{"formula": "Ru at the Ir(111)/α-Al2O3(0001) coincidence interface with Al-terminated α-Al2O3", "case": "lowest-energy site, one solute atom per 0.77 nm², 3:1 surface unit cell match, twist angle 30°, Al2O3 strain -1.1% and -1.1%", "xc": "r²SCAN", "remark": "an idealized interface, with no sites tried inside the Al2O3", "r_min(Ru–Ir) measured from the solute [angstrom]": 2.67, "net Bader charge of the Ru solute [e]": 0.44, "ruthenium solute atomic volume from Voronoi analysis [Å^3]": 13.8}
{"formula": "added sulfur atom in amorphous Ti35Si22N43", "case": "mean of all supercells, at the rate-limiting saddle of the lowest-barrier percolating path", "xc": "r²SCAN", "remark": "a learned potential made the glass", "r_min from S to the host [angstrom]": 2.17, "CN of S": 5.7}
{"formula": "H-Ge(110) surface with each top Ge atom singly terminated", "case": "etch step (*Ge)(*GeH)2GeCl + HCl(g) → (*GeH)2GeCl2 + *GeH (HCl breaking the Ge-Ge back bond), lateral cell size: 1.36 nm²", "xc": "rev-vdW-DF2//r2SCAN+rVV10", "remark": "not checked against measurements", "reactant adsorption energy (negative if bound) [eV]": -0.22, "reaction energy ΔEr (product relative to isolated reactants) [eV]": -0.11}
{"formula": "Si", "case": "substitutional Se paired with substitutional Sn, charge +1, spin 1/2, about C3v symmetry, nucleus: Si with 3 Si at 2.34 Å and 1 Se at 2.51 Å, with the most spin, mean of 3 alike", "xc": "HSE06", "remark": "probably depends on the cell's size; the isotropic part lacks core polarization", "²⁹Si principal hyperfine coupling constant (smallest in magnitude) [MHz]": -11.6, "middle principal silicon-29 HFC value by magnitude [MHz]": -11.8, "largest-magnitude principal value of the ²⁹Si hyperfine tensor [MHz]": -52.9}
{"formula": "OH-terminated α-cristobalite SiO2(101) bearing 4.9 single Si–OH groups per square nanometer", "case": "O atom (in C2H6ClO3Si; bonded to O and C; accepting an H bond from O) of the adsorbed product of the step O-SiMe2Cl* + O3 → O-SiMeCl(OOOMe)* (earlier: SiMe2Cl2 binds at O-H and loses Cl as HCl), 0.61 nm⁻² coverage", "xc": "r2SCAN+rVV10", "remark": "the product may have lower forms", "bond length d(O-O) [angstrom]": 1.42, "d(O–C) [angstrom]": 1.43, "acceptor···H separation in the H bond accepted from O–H [angstrom]": 1.76, "perpendicular height above the outermost heavy atom of the adsorbate-free substrate [angstrom]": 1.5}
{"formula": "diffusion of the Si self-interstitial in bulk Pnma NiSi", "xc": "r²SCAN", "remark": "this method missed its lab check; the defect's lowest form includes an antisite, and might come apart", "activation energy for migration [eV]": 1.15}
{"formula": "baddeleyite-type HfO2", "case": "Hf-site Ti paired with H at an interstitial site, μ_tot(q = -1) = 0 μB, μ_tot(q = -2) = 1 μB, q = -1 in a metastable atomic configuration", "xc": "HSE06", "remark": "one charge is never the lowest (negative U); the pair isn't bound at some charges", "(2−/−) level relative to the valence band maximum [eV]": 3.92, "(2−/−) level's depth below the conduction band minimum [eV]": 1.80}
{"formula": "solid Gd(C12H22NO2)3 (C12H22NO2 has SMILES CCC(C=C([O-])C(C)(C)C)=NCCOC)", "case": "molecular crystal, space group P-1, 2 formula units per primitive cell, hypothetical packing copied from the Nd analogue", "xc": "rev-vdW-DF2", "remark": "this method missed its lab check on differences between like compounds; probably too high, as the crystal has no thermal expansion or disorder", "ΔS_subl (T = 298 K, P = 1 bar) [J/(mol K)]": 280}
{"formula": "gaseous CoCp(CO)(PH3)", "case": "name: carbonyl(cyclopentadienyl)(phosphine)cobalt", "xc": "G0W0@ωB97X-D3(BJ)//ωB97X-D3(BJ)", "remark": "not checked against measurements", "binding energy of occupied level 19, counted from the highest, with levels of like energy grouped [eV]": 27.0, "binding energy of occupied level 20, counted from the highest, with levels of like energy grouped [eV]": 33.6}
{"formula": "InP", "case": "vacancy-mediated Y diffusion on the In sublattice, path: the lowest for long-range travel, charge -3", "xc": "HSE06", "migration energy barrier [eV]": 1.81}
{"formula": "amorphous Al2O3 bearing 7.2 OH groups per square nanometer", "case": "N atom (in C16H41HfN4; bonded to H, 2 C and Hf) of reacted Hf(NEt2)4 (turned into C16H41HfN4 (with H from the slab, on O)), 0.45 nm⁻² coverage", "xc": "PBEsol ΔSCF on r2SCAN+rVV10 geometries", "remark": "not checked against measurements; one small patch, and a learned potential made the glass; the surface is metastable, as it has a lower form; other products may be lower", "core-level shift of N 1s, referenced to N bonded to 2 C and Hf in isolated gas-phase Hf(NEt2)4 [eV]": 1.54}
{"formula": "non-crystalline SiOₓ of composition x = 1.75 (Si40O70 cell)", "case": "reaction Si-Si + HBr → Si-Br + H-Si of one molecule with one Si-Si bond, at one 2.38 Å bond picked as typical, with the attacked Si bonded to 3 O and 1 Si, and the leaving Si to 3 O and 1 Si at angles of 107°, 108° and 118° to the bond, before the molecule comes", "xc": "r2SCAN+rVV10", "remark": "the glass is a bond-switching model", "Bader charge on Si at the site of attack [e]": 2.44, "Bader charge of the leaving silicon [e]": 2.54}
{"formula": "one Cs atom on unsupported 1T-PtSe2 monolayer with one missing Pt atom", "xc": "RPBE on r2SCAN+rVV10 geometries", "remark": "the same calculation in r2SCAN+rVV10 missed its lab check", "ETS (through-sheet penetration, free atom = 0) [eV]": 0.13, "energy relative to an adatom on the pristine sheet at the transition state for passing through [eV]": 1.68}
{"formula": "amorphous MgSiO3", "case": "one Kr atom, at one cell's bottleneck, in a ring of 3 Mg, 3 Si and 6 O atoms, centred 1.19 Å from the nearest atom of the undisturbed glass, closest contact Kr to Mg 2.59 Å", "xc": "r2SCAN on r2SCAN+rVV10 geometries", "remark": "not checked against measurements; a learned potential made the glass; bonds of the glass change; a lower path may be missing", "bottleneck energy of the easiest permeation path through the glass, relative to the permeant in vacuum [eV]": 4.51, "migration barrier from the lowest-energy site to the highest saddle point on the most favorable path through the glass [eV]": 3.83}
{"formula": "ZrN", "sg": "Fm-3m", "case": "uniaxial strain ⊥ (111), zero transverse strain", "xc": "r²SCAN", "remark": "not checked against measurements; in r2SCAN an instability sets in before the peak", "σ_ideal (uniaxial strain, first true-stress peak) [GPa]": 86.4, "engineering strain corresponding to the ideal tensile strength [%]": 45, "ratio of theoretical strength to longitudinal modulus": 0.201}
{"formula": "homogeneous gas reaction in which ZrCl4 and Ga(CH3)3 swap ligands to yield Zr(CH3)Cl3 and Ga(CH3)2Cl", "xc": "collision-limit rate theory on ωB97M-V//ωB97X-D3(BJ)", "remark": "not checked against measurements; no saddle was found, and the real rate may be far lower", "decadic logarithm of an upper limit on the reaction rate constant in cm³ per molecule per second at 100 °C in the high-pressure limit": -13.2, "decadic logarithm of an upper limit on the reaction rate constant in cm³ per molecule per second at 200 °C in the high-pressure limit": -12.1, "decadic logarithm of an upper limit on the reaction rate constant in cm³ per molecule per second at 300 °C in the high-pressure limit": -11.4, "decadic logarithm of an upper limit on the reaction rate constant in cm³ per molecule per second at 400 °C in the high-pressure limit": -10.9}